Relaxed structures from a DFT study of interstitial O near the interface of amorphous Al2O3 on amorphous InGa3Zn2O8

They can include metastable forms and reference structures, such as a clean host or a free molecule. Learned potentials proposed many of the starting structures, and made any amorphous part.

A periodic cell (Al52Ga30In10O159Zn20, charge +1, net moment 1 μB), relaxed in HSE06:
271
Lattice="11 0 0 0 11 0 0 0 25.3497" pbc="T T T"
Ga 8.391 3.86 0.177
O 7.869 9.335 0.242
O 0.29 9.867 0.279
In 2.564 3.89 0.397
Zn 7.522 0.279 0.678
Zn 3.603 0.662 0.678
O 5.65 7.177 0.74
Ga 5.586 5.232 0.947
Ga 9.597 9.046 0.923
Ga 3.454 7.308 0.994
O 8.96 5.414 1.108
O 5.829 3.17 1.213
O 3.725 5.441 1.152
In 10.977 6.153 1.206
O 1.524 7.677 1.173
O 9.082 2.745 1.491
Zn 0.029 2.857 1.602
O 0.411 0.964 1.706
O 3.007 2.303 1.687
O 3.305 10.124 1.787
Zn 1.475 9.635 1.876
O 6.314 0.336 2.217
O 9.003 10.49 2.154
O 0.783 4.47 2.331
O 9.894 7.748 2.328
Ga 6.082 2.082 2.632
Zn 8.316 6.357 2.716
O 6.02 5.503 2.806
O 3.94 7.802 2.765
Ga 10.349 0.341 3.065
Zn 8.825 3.527 3.164
O 7.28 7.934 3.187
Ga 5.617 7.278 3.346
Ga 2.84 2.003 3.463
Ga 3.862 9.877 3.498
In 7.305 9.956 3.462
O 0.403 9.802 3.581
Zn 4.755 4.553 3.829
O 7.346 2.442 3.933
O 4.686 2.547 3.885
O 1.013 6.726 3.921
Ga 10.734 8.044 3.966
Ga 1.27 4.828 4.069
O 8.939 5.12 4.13
O 2.897 0.365 4.184
O 10.032 1.743 4.246
Zn 2.857 7.131 4.353
O 5.439 9.721 4.428
O 1.742 2.929 4.572
O 3.14 5.151 4.717
O 8.554 10.601 5.015
O 2.952 8.935 5.06
Zn 1.587 10.343 5.12
Ga 8.336 1.444 5.189
O 5.007 7.205 5.157
Ga 5.505 2.51 5.59
O 6.032 4.289 5.639
O 10.085 8.002 5.66
Zn 10.826 2.826 5.775
O 0.575 4.691 5.822
In 8.091 4.755 5.963
Ga 4.592 8.861 6.02
O 6.661 1.224 6.155
Zn 4.905 5.756 6.351
O 8.862 2.756 6.453
In 2.456 3.888 6.52
O 7.43 6.834 6.532
Zn 10.797 6.326 6.621
In 9.054 9.508 6.747
O 0.57 10.299 6.708
O 4.064 2.509 6.762
O 4.533 10.469 7.031
O 9.322 5.451 7.428
O 6.489 6.578 7.403
O 7.078 9.274 7.444
Ga 6.298 10.892 7.396
O 0.963 2.518 7.472
O 1.383 7.062 7.495
Zn 1.38 0.627 7.803
O 3.786 5.1 7.772
Ga 0.842 8.751 7.769
O 4.244 8.095 7.869
O 8.84 0.306 8.117
In 7.996 2.283 8.437
O 10.097 8.781 8.443
Ga 4.374 1.88 8.451
O 6.087 1.221 8.728
O 6.967 4.15 8.714
Zn 2.922 6.774 8.697
Ga 3.802 9.831 8.704
O 3.067 0.721 8.875
In 6.134 7.999 9.037
O 1.988 9.484 8.965
Ga 5.243 4.688 9.055
Ga 0.28 2.817 9.209
Zn 8.756 5.233 9.222
O 9.543 3.284 9.542
O 0.191 0.939 9.699
O 4.391 3.189 9.748
Ga 9.513 0.035 9.834
O 5.364 9.791 9.785
O 1.563 3.974 9.864
O 4.95 6.273 9.933
O 7.825 7.19 9.923
Ga 9.515 7.937 9.954
O 10.187 6.296 10.308
Zn 1.839 0.051 10.376
Zn 6.244 0.359 10.627
O 8.148 1.104 10.596
O 2.34 6.887 10.74
Ga 2.969 3.3 10.909
O 9.712 9.525 10.981
In 0.763 5.434 11.237
O 2.927 9.838 11.361
O 2.353 1.703 11.544
In 9.125 2.654 11.717
Ga 4.24 6.429 11.713
Zn 7.687 6.339 11.784
O 3.515 4.659 12.041
Ga 2.173 8.341 11.98
O 5.248 1.097 12.117
O 10.931 3.611 12.074
O 8.106 4.495 12.127
O 5.926 7.056 12.305
Zn 3.645 0.159 12.574
O 10.242 1.077 12.816
Ga 1.025 1.477 12.859
O 8.388 7.896 12.922
Ga 9.78 9.116 12.851
O 0.552 8.309 12.96
O 3.422 7.503 13.071
O 0.717 5.653 13.32
Ga 6.155 1.897 13.461
Ga 6.628 8.298 13.525
O 1.933 0.014 13.557
O 8.002 2.143 13.627
O 5.969 3.706 13.714
Al 7.799 4.123 13.839
Zn 4.103 4.185 13.788
O 6.5 10.089 13.798
Al 0.138 4.079 13.853
O 1.346 2.789 14.033
Al 0.705 7.079 14.29
O 9.69 10.038 14.433
Ga 9.407 0.964 14.589
O 9.51 4.06 14.583
O 7.474 5.644 14.786
Al 3.721 7.528 14.898
O 4.182 5.732 15.049
O 5.763 7.634 15.103
O 3.392 9.332 15.141
O 5.501 1.392 15.16
Al 2.024 10.482 15.208
O 2.064 6.845 15.332
O 10.305 7.301 15.292
Al 6.452 10.869 15.349
O 3.289 3.456 15.521
Al 5.864 5.813 15.644
Al 8.755 6.514 15.738
Al 1.485 2.534 15.819
O 8.055 0.396 15.914
O 10.536 1.931 15.856
O 0.815 4.31 15.852
Al 2.514 5.153 15.87
Al 9.957 9.01 15.929
O 2.307 0.983 16.064
O 8.288 8.242 16.109
O 0.675 9.664 16.058
Al 4.79 2.735 16.196
Al 9.841 3.59 16.375
O 5.836 4.155 16.502
O 5.759 9.813 16.55
Al 6.624 8.234 16.754
Al 4.096 9.372 16.787
O 9.029 5.203 16.927
O 8.145 2.892 16.955
O 4.076 7.651 17.016
O 6.737 6.396 17.178
Al 7.367 4.438 17.367
Al 8.034 1.233 17.484
O 2.625 5.308 17.612
O 4.366 1.971 17.686
O 2.917 10.217 17.652
O 1.605 2.593 17.773
Al 1.168 9.633 17.796
Al 2.741 1.049 17.928
O 10.269 9.134 18.142
O 10.393 3.494 18.193
Al 2.912 6.977 18.154
O 6.611 0.634 18.338
O 1.466 7.971 18.255
Al 1.266 4.35 18.366
O 9.442 0.843 18.482
Al 10.999 1.831 18.547
O 6.919 8.545 18.483
O 0.967 0.237 18.591
O 0.202 5.745 18.613
Al 7.331 6.845 18.942
Al 9.544 5.074 18.96
Al 10.825 7.452 18.979
O 7.589 4.793 19.086
O 9.074 6.874 19.093
Al 5.211 1.565 19.22
Al 6.46 10.073 19.402
Al 9.548 10.281 19.352
O 4.794 9.367 19.628
O 3.469 0.946 19.68
O 3.551 6.799 19.769
O 6.045 2.915 20.139
O 1.994 4.251 20.07
O 6.047 6.445 20.103
O 8.054 10.106 20.225
O 0.566 1.918 20.256
Al 1.078 0.167 20.482
Al 6.233 4.703 20.528
O 5.793 0.467 20.625
Al 4.992 7.845 20.617
O 2.185 9.748 20.598
O 9.872 4.699 20.678
O 0.264 7.501 20.697
Al 3.863 10.476 20.673
Al 3.04 5.504 20.826
O 10.528 10.348 20.781
Al 1.425 3.035 21.242
O 4.461 4.606 21.407
Al 6.662 1.813 21.475
Al 0.139 5.82 21.537
Al 1.815 8.15 21.53
O 6.333 8.619 21.577
O 1.894 6.26 21.922
O 3.684 8.195 21.877
Al 7.707 9.574 21.882
O 8.339 2.335 21.956
O 7.274 4.869 22.032
Al 8.957 4.199 22.132
O 1.101 0.408 22.28
O 2.787 2.439 22.261
O 0.54 4.001 22.377
O 4.013 10.922 22.482
Al 10.721 10.171 22.587
Al 4.234 3.376 22.659
O 9.191 9.046 22.71
O 7.207 0.094 22.848
O 5.715 2.432 22.847
O 9.878 6.011 22.779
Al 2.581 0.809 23.04
O 0.912 8.825 23.04
Al 8.544 1.36 23.448
Al 6.661 5.76 23.441
O 5.098 6.403 23.461
Al 9.338 7.462 23.535
Al 4.3 7.919 23.476
Al 5.477 10.805 23.512
O 10.037 0.461 23.872
O 9.355 3.713 23.905
Al 0.118 3.944 24.042
O 7.668 7.104 24.024
O 5.475 9.143 24.137
O 4.134 3.47 24.422
O 2.982 8.016 24.647
O 2.183 0.507 24.692
Al 5.78 2.577 24.767
O 6.712 4.566 24.821
Al 1.143 8.374 24.773
O 5.199 0.843 24.916
O 7.589 1.901 24.851
O 0.625 2.566 25.025
O 0.991 5.122 25.004
O 10.349 7.683 24.983
Al 6.659 8.176 25.045
Al 0.47 0.719 25.194

A periodic cell (Al52Ga30In10O159Zn20), relaxed in HSE06:
271
Lattice="11 0 0 0 11 0 0 0 25.3497" pbc="T T T"
Ga 8.365 3.862 0.211
O 7.875 9.335 0.214
O 0.284 9.869 0.266
In 2.538 3.864 0.406
Zn 7.558 0.289 0.673
Zn 3.601 0.62 0.663
O 5.63 7.159 0.692
Ga 5.549 5.212 0.947
Ga 9.596 9.04 0.899
Ga 3.442 7.305 0.985
O 3.694 5.436 1.097
O 8.957 5.42 1.106
O 5.806 3.14 1.197
In 10.975 6.142 1.178
O 1.511 7.674 1.151
O 2.981 2.255 1.65
O 8.984 2.774 1.586
Zn 10.929 2.839 1.64
O 0.356 0.954 1.748
O 3.305 10.033 1.703
Zn 1.454 9.648 1.876
O 6.289 0.302 2.144
O 9.004 10.49 2.136
O 0.751 4.444 2.295
O 9.877 7.731 2.268
Ga 6.023 2.032 2.61
Zn 8.3 6.303 2.74
O 5.984 5.462 2.784
O 3.941 7.748 2.756
Ga 10.31 0.324 3.142
O 7.28 7.903 3.137
Zn 8.681 3.493 3.304
Ga 2.81 1.966 3.434
Ga 5.621 7.236 3.353
Ga 3.861 9.778 3.431
In 7.302 9.938 3.398
O 0.389 9.773 3.578
O 4.635 2.489 3.849
Zn 4.771 4.527 3.914
O 0.988 6.694 3.878
Ga 10.727 8.013 3.887
O 7.249 2.312 3.97
Ga 1.238 4.779 4.038
O 2.889 0.289 4.066
O 9.933 1.723 4.331
O 8.681 5.104 4.259
O 5.456 9.65 4.312
Zn 2.84 7.082 4.373
O 1.704 2.883 4.537
O 3.071 5.125 4.634
O 3.047 8.869 5.026
O 8.551 10.518 4.991
Zn 1.674 10.256 5.097
O 5.105 7.096 5.164
Ga 8.236 1.36 5.277
O 9.918 7.826 5.489
Ga 5.45 2.359 5.558
O 5.883 4.177 5.633
O 0.45 4.632 5.765
Zn 10.653 2.832 5.866
Ga 4.794 8.814 5.973
In 7.792 4.876 6.138
O 6.574 1.052 6.16
O 8.686 2.771 6.54
In 2.381 3.839 6.466
Zn 4.764 5.76 6.476
Zn 10.726 6.279 6.56
In 8.742 9.091 6.558
O 0.646 10.335 6.648
O 3.988 2.424 6.71
O 6.655 8.895 6.944
O 4.461 10.432 6.961
O 9.111 5.7 7.418
O 1.262 7.117 7.388
O 0.921 2.463 7.478
Ga 6.231 10.746 7.534
Zn 1.585 0.625 7.663
O 3.446 5.098 7.695
O 6.25 5.885 7.728
Ga 0.777 8.808 7.727
O 4.128 8.008 7.864
O 8.115 10.486 8.089
O 10.008 8.668 8.271
O 9.134 0.463 8.351
Ga 4.403 1.976 8.43
In 7.999 2.33 8.573
Zn 2.74 6.69 8.646
Ga 3.773 9.761 8.597
O 6.106 1.305 8.721
In 6.058 7.766 8.795
O 3.133 0.767 8.875
O 1.942 9.563 8.916
Ga 5.525 4.825 9.118
Zn 8.804 5.195 9.234
Ga 0.394 2.77 9.255
O 7.183 4.05 9.373
O 5.519 9.831 9.429
O 9.676 3.274 9.558
O 4.451 3.352 9.643
O 1.586 4.012 9.897
Ga 9.446 7.995 9.855
O 0.284 1.001 9.951
O 4.881 6.298 10.047
O 7.722 7.424 9.961
Ga 9.651 0.156 10.206
Zn 1.962 0.071 10.353
O 9.995 6.32 10.401
Zn 6.235 0.326 10.549
O 2.043 6.945 10.615
O 8.148 1.129 10.699
Ga 3.068 3.408 10.857
O 9.826 9.497 10.999
In 0.67 5.459 11.219
O 3.038 9.808 11.312
O 2.495 1.791 11.543
In 9.137 2.748 11.717
Zn 7.864 6.388 11.729
Ga 4.472 6.379 11.838
Ga 2.215 8.301 11.876
O 5.33 1.036 12.103
O 10.979 3.605 12.107
O 3.595 4.689 12.078
O 8.193 4.548 12.208
Zn 3.669 0.187 12.535
O 6.104 6.954 12.452
O 10.279 1.072 12.752
Ga 1.063 1.561 12.759
Ga 9.893 9.099 12.873
O 3.495 7.491 12.991
O 8.521 7.878 12.982
O 0.659 8.354 13.003
O 0.682 5.685 13.319
Ga 6.225 1.866 13.437
O 1.954 0.066 13.491
Ga 6.77 8.271 13.585
O 8.062 2.147 13.655
O 6.016 3.674 13.716
Zn 4.143 4.128 13.797
O 6.596 10.061 13.816
Al 0.176 4.103 13.885
Al 7.831 4.135 13.879
O 1.368 2.792 14.033
Al 0.743 7.101 14.298
O 9.74 10.051 14.443
Ga 9.455 0.964 14.562
O 9.547 4.077 14.621
O 7.506 5.636 14.84
Al 3.767 7.527 14.836
O 4.226 5.727 15.023
O 5.55 1.377 15.144
O 5.793 7.638 15.123
O 3.417 9.331 15.095
Al 2.043 10.492 15.131
O 2.125 6.841 15.296
O 10.361 7.314 15.338
Al 6.506 10.86 15.351
O 3.334 3.445 15.518
Al 5.888 5.822 15.661
Al 8.809 6.513 15.747
Al 1.519 2.527 15.805
O 0.873 4.319 15.845
O 8.101 0.392 15.923
O 10.567 1.933 15.856
Al 2.569 5.154 15.858
O 2.338 0.97 16.037
Al 9.989 9.025 15.959
O 0.727 9.668 16.03
O 8.307 8.235 16.102
Al 4.84 2.719 16.181
Al 9.853 3.579 16.385
O 5.857 4.153 16.507
O 5.786 9.816 16.547
Al 4.119 9.373 16.743
Al 6.644 8.232 16.765
O 8.163 2.898 16.965
O 9.056 5.207 16.953
O 4.102 7.66 17.012
O 6.744 6.395 17.206
Al 7.384 4.451 17.374
Al 8.058 1.233 17.483
O 2.657 5.314 17.603
O 2.963 10.216 17.64
O 4.401 1.959 17.667
O 1.641 2.588 17.754
Al 1.22 9.641 17.759
Al 2.777 1.043 17.905
Al 2.938 6.986 18.144
O 10.28 9.142 18.087
O 10.432 3.493 18.181
O 1.487 7.979 18.235
O 6.638 0.632 18.339
Al 1.287 4.352 18.341
O 9.472 0.847 18.471
Al 0.033 1.825 18.523
O 6.946 8.549 18.49
O 0.996 0.231 18.567
O 0.224 5.752 18.587
Al 9.566 5.084 18.945
Al 7.349 6.847 18.954
Al 10.85 7.456 18.956
O 7.61 4.801 19.094
O 9.097 6.887 19.09
Al 5.236 1.562 19.21
Al 9.567 10.279 19.327
Al 6.476 10.069 19.411
O 4.806 9.367 19.625
O 3.491 0.949 19.662
O 3.558 6.8 19.765
O 6.066 2.916 20.127
O 1.985 4.253 20.062
O 6.058 6.447 20.107
O 0.584 1.909 20.232
O 8.079 10.123 20.215
Al 1.095 0.161 20.461
Al 6.244 4.702 20.529
O 5.807 0.469 20.62
Al 5.002 7.847 20.617
O 2.203 9.747 20.581
O 9.89 4.702 20.659
O 0.289 7.501 20.674
Al 3.876 10.48 20.66
Al 3.046 5.499 20.815
O 10.553 10.329 20.753
Al 1.415 3.033 21.234
O 4.463 4.591 21.383
Al 6.675 1.819 21.473
Al 0.146 5.823 21.52
Al 1.831 8.152 21.521
O 6.354 8.641 21.544
O 1.898 6.248 21.916
O 3.693 8.196 21.871
Al 7.724 9.59 21.87
O 8.353 2.341 21.951
O 7.287 4.867 22.029
Al 8.979 4.215 22.132
O 2.782 2.442 22.247
O 1.106 0.41 22.256
O 0.506 3.97 22.378
O 4.01 10.926 22.466
Al 10.733 10.174 22.572
Al 4.231 3.377 22.652
O 9.87 6.015 22.746
O 9.203 9.047 22.69
O 7.211 0.101 22.835
O 5.72 2.445 22.834
Al 2.578 0.813 23.033
O 0.924 8.832 23.022
Al 8.548 1.367 23.443
Al 6.664 5.746 23.443
O 5.103 6.389 23.397
Al 9.334 7.462 23.515
Al 4.3 7.9 23.471
Al 5.477 10.795 23.494
O 10.037 0.459 23.856
O 9.333 3.732 23.923
O 7.668 7.099 24.009
Al 0.099 3.922 24.051
O 5.48 9.131 24.112
O 4.116 3.459 24.41
O 2.975 8.001 24.625
O 2.159 0.521 24.681
O 7.594 1.898 24.847
Al 5.765 2.569 24.761
O 6.696 4.559 24.823
Al 1.145 8.372 24.76
O 5.178 0.84 24.879
O 10.358 7.682 24.946
O 0.988 5.107 24.978
Al 6.66 8.171 25.038
O 0.561 2.552 25.06
Al 0.453 0.717 25.218

A periodic cell (Al52Ga30In10O159Zn20), relaxed in HSE06:
271
Lattice="11 0 0 0 11 0 0 0 25.3497" pbc="T T T"
Ga 8.365 3.95 0.195
O 7.855 9.364 0.21
O 0.279 9.901 0.271
In 2.533 3.891 0.388
Zn 7.518 0.312 0.694
Zn 3.586 0.662 0.674
O 5.59 7.194 0.658
Ga 5.536 5.251 0.93
Ga 9.579 9.095 0.903
Ga 3.442 7.337 0.985
O 3.677 5.464 1.106
O 8.935 5.507 1.117
O 5.763 3.193 1.166
In 10.968 6.201 1.203
O 1.51 7.721 1.166
O 8.981 2.872 1.559
Zn 10.927 2.873 1.638
O 0.322 0.988 1.737
O 2.938 2.289 1.657
O 3.277 10.125 1.782
Zn 1.431 9.701 1.892
O 8.97 10.546 2.115
O 6.276 0.37 2.206
O 0.691 4.496 2.317
O 9.87 7.814 2.304
Ga 6.021 2.124 2.591
Zn 8.289 6.427 2.733
O 5.979 5.527 2.761
O 3.928 7.807 2.757
Ga 10.25 0.401 3.143
O 7.232 7.987 3.102
Zn 8.705 3.717 3.228
Ga 2.795 2.003 3.443
Ga 5.598 7.287 3.374
In 7.287 9.997 3.447
Ga 3.86 9.843 3.492
O 0.369 9.867 3.602
O 4.613 2.574 3.813
O 7.263 2.539 3.877
Zn 4.718 4.624 3.862
O 0.938 6.756 3.901
Ga 10.703 8.098 3.938
Ga 1.199 4.83 4.044
O 2.92 0.358 4.173
O 9.964 1.908 4.243
O 8.687 5.272 4.282
Zn 2.81 7.117 4.338
O 5.45 9.635 4.379
O 1.688 2.92 4.545
O 3.021 5.161 4.593
O 8.659 10.763 4.855
Ga 8.245 1.592 5.141
O 3.002 8.897 5.063
Zn 1.647 10.304 5.115
O 5.003 7.054 5.158
Ga 5.407 2.503 5.514
O 5.861 4.286 5.577
O 9.997 8.078 5.606
O 0.424 4.699 5.766
Zn 10.64 2.909 5.857
O 6.557 1.166 5.959
Ga 4.721 8.733 6.016
In 7.762 4.991 6.153
In 2.345 3.833 6.446
O 8.667 2.887 6.485
Zn 4.733 5.731 6.531
Zn 10.66 6.355 6.529
In 9.377 9.807 6.603
O 4.014 2.457 6.722
O 0.573 10.293 6.681
O 6.6 8.384 6.856
O 4.526 10.362 6.985
O 7.351 9.544 7.251
Ga 6.197 10.977 7.312
O 0.928 2.442 7.433
O 9.111 5.731 7.448
O 1.167 7.07 7.531
O 3.361 5.086 7.678
Zn 1.514 0.581 7.808
O 6.223 5.79 7.783
Ga 0.827 8.767 7.847
O 4.094 7.977 7.921
O 9.023 0.396 8.033
Ga 4.418 1.997 8.44
In 8.122 2.25 8.521
O 10.089 8.992 8.54
O 6.138 1.273 8.642
Zn 2.731 6.63 8.694
Ga 3.863 9.752 8.681
O 3.197 0.759 8.893
In 6.04 7.689 8.885
O 2.011 9.63 8.882
Ga 0.432 2.734 9.223
Ga 5.642 4.747 9.218
Zn 8.862 5.139 9.242
O 7.27 3.943 9.391
O 9.738 3.247 9.547
O 5.534 9.719 9.563
O 0.318 0.882 9.733
O 4.497 3.325 9.685
Ga 9.666 10.925 9.751
O 1.625 3.963 9.892
Ga 9.454 7.964 9.936
O 7.746 7.346 9.99
O 4.915 6.213 10.097
Zn 1.998 0.087 10.4
O 10.054 6.291 10.373
Zn 6.344 0.247 10.523
O 8.267 1.009 10.521
O 2.067 6.912 10.641
Ga 3.087 3.373 10.877
O 9.79 9.498 11.026
In 0.694 5.407 11.221
O 3.035 9.769 11.315
O 2.491 1.756 11.546
In 9.184 2.605 11.679
Zn 7.884 6.319 11.769
Ga 4.482 6.339 11.88
Ga 2.218 8.269 11.907
O 5.379 0.991 12.057
O 10.997 3.559 12.091
O 3.588 4.653 12.107
O 8.247 4.466 12.18
Zn 3.746 0.106 12.54
O 6.124 6.906 12.474
O 10.335 1.065 12.832
Ga 1.115 1.521 12.822
Ga 9.888 9.115 12.869
O 3.513 7.473 13.011
O 8.541 7.846 12.993
O 0.662 8.336 13.016
O 0.668 5.656 13.322
Ga 6.233 1.835 13.414
O 2.033 0.04 13.513
O 8.073 2.091 13.615
Ga 6.792 8.242 13.589
O 6.035 3.646 13.688
Zn 4.159 4.095 13.822
O 6.595 10.032 13.815
Al 0.169 4.063 13.856
Al 7.862 4.083 13.852
O 1.394 2.793 14.056
Al 0.743 7.073 14.301
O 9.744 10.027 14.461
Ga 9.48 0.944 14.589
O 9.561 4.016 14.621
O 7.533 5.597 14.821
Al 3.782 7.504 14.862
O 4.243 5.704 15.032
O 5.553 1.355 15.126
O 5.813 7.612 15.128
O 3.44 9.307 15.113
Al 2.074 10.47 15.158
O 2.133 6.811 15.293
Al 6.515 10.84 15.346
O 10.374 7.287 15.355
O 3.348 3.429 15.538
Al 5.915 5.792 15.647
Al 8.815 6.493 15.747
Al 1.525 2.514 15.831
O 8.105 0.385 15.924
O 10.592 1.909 15.894
O 0.877 4.298 15.891
Al 2.576 5.132 15.871
Al 10.005 8.999 15.964
O 0.742 9.652 16.037
O 2.349 0.958 16.051
O 8.319 8.216 16.103
Al 4.854 2.692 16.184
Al 9.879 3.566 16.395
O 5.88 4.124 16.495
O 5.801 9.798 16.547
Al 6.656 8.211 16.762
Al 4.137 9.357 16.764
O 8.182 2.879 16.973
O 9.07 5.187 16.95
O 4.11 7.64 17.015
O 6.763 6.37 17.195
Al 7.401 4.429 17.372
Al 8.065 1.217 17.489
O 2.671 5.303 17.615
O 2.971 10.203 17.645
O 4.415 1.937 17.671
O 1.655 2.574 17.773
Al 1.226 9.63 17.77
Al 2.786 1.031 17.917
O 10.288 9.13 18.092
O 10.44 3.484 18.199
Al 2.944 6.975 18.151
O 1.495 7.967 18.24
O 6.644 0.616 18.343
Al 1.289 4.344 18.338
O 9.478 0.833 18.477
Al 0.038 1.814 18.524
O 6.947 8.529 18.488
O 1.002 0.222 18.575
O 0.229 5.745 18.592
Al 9.574 5.073 18.952
Al 7.354 6.829 18.951
Al 10.854 7.447 18.958
O 7.615 4.787 19.093
O 9.101 6.875 19.087
Al 5.243 1.545 19.217
Al 9.572 10.267 19.332
Al 6.479 10.051 19.411
O 4.807 9.359 19.62
O 3.499 0.937 19.669
O 3.562 6.8 19.774
O 6.07 2.903 20.132
O 1.981 4.256 20.066
O 6.058 6.436 20.099
O 0.581 1.906 20.238
O 8.082 10.11 20.214
Al 1.093 0.162 20.468
Al 6.242 4.693 20.523
O 5.813 0.455 20.626
Al 5.003 7.838 20.617
O 2.197 9.749 20.583
O 9.888 4.707 20.673
O 0.286 7.503 20.677
Al 3.875 10.466 20.668
Al 3.042 5.498 20.818
O 10.551 10.329 20.76
Al 1.405 3.04 21.237
O 4.463 4.586 21.375
Al 6.677 1.807 21.479
Al 0.146 5.831 21.531
Al 1.825 8.159 21.525
O 6.359 8.63 21.537
O 1.903 6.26 21.921
O 3.69 8.222 21.867
Al 7.718 9.593 21.872
O 8.349 2.349 21.966
O 7.28 4.876 22.025
Al 8.965 4.216 22.133
O 2.774 2.444 22.244
O 1.1 0.412 22.264
O 0.516 3.991 22.386
O 4.004 10.939 22.471
Al 4.224 3.374 22.64
Al 10.726 10.186 22.578
O 9.197 9.067 22.701
O 7.204 0.112 22.832
O 5.71 2.437 22.835
O 9.878 6.039 22.76
Al 2.57 0.822 23.036
O 0.914 8.839 23.028
Al 6.654 5.779 23.421
O 5.09 6.412 23.37
Al 8.535 1.371 23.459
Al 9.334 7.483 23.526
Al 4.291 7.924 23.469
Al 5.469 10.823 23.499
O 10.033 0.479 23.863
O 9.329 3.768 23.924
O 7.659 7.126 24.002
Al 0.094 3.964 24.055
O 5.473 9.156 24.1
O 4.108 3.48 24.396
O 2.969 8.036 24.63
O 2.154 0.542 24.688
Al 5.759 2.586 24.753
O 6.695 4.604 24.81
Al 1.137 8.405 24.771
O 5.171 0.855 24.898
O 7.574 1.908 24.852
O 0.972 5.147 24.998
O 10.345 7.718 24.967
Al 6.65 8.199 25.028
O 0.57 2.589 25.052
Al 0.443 0.751 25.216
